Calculations on Zr4GaGe7 in I-4m2 with r²SCAN (remark: metallic, and in good metals electrons carry most of the heat) yield a B/G ratio of 1.43, a vl of 5.62 km/s, a shear-wave speed cs of 3.39 km/s, a mean acoustic wave velocity of 3.74 km/s, a TD of 424 K and a glass limit of κ_lat of 1.0 W/(m·K).
With r²SCAN, we obtain for Ba6AgIn2N in P21/c a formation energy from the elements of -0.4 eV/atom.
Calculations on Ag2PbAuCl6 in P-1 with r²SCAN+rVV10 yield a net magnetization of 0.0 μB/atom.
With r²SCAN, we obtain for Ni2AuSn in Fm-3m a shear modulus of 28.8 GPa, an elastic modulus of 81.8 GPa, a transverse contraction ratio of 0.42, a density of 12.5 g/cm^3, a bulk modulus −V(∂P/∂V) of 167 GPa and a universal elastic anisotropy index of 12.
Calculations on NaOsO4 in I41/a with r²SCAN yield an electron mass m* in the basal (ab) plane of 3.2 m_0 and an electron effective mass along the c axis of 6.8 m_0.
Calculations on Y3Mg7Ru in P63/mmc with r²SCAN yield a L* (CIELAB colour) of 85, a colour parameter a* of 1, a CIELAB yellow-blue coordinate b* of 4 and a colour coordinate C* (CIELAB) of 4.
Calculations on TlLuGeS3 in P21/m with r²SCAN+rVV10 yield a calculated band gap of 1.2 eV.
Calculations on YPt7Si2 in I4/mmm with r²SCAN yield a formation energy from the elements of -0.9 eV/atom.